Computed values

When neutral interstitial H in Si₃C (Imm2) (40-atom cell) is calculated with GFN1-xTB (tight binding), the electronic density of states near the Fermi level (within about 0.4 eV) is 0.114 states/eV per atom.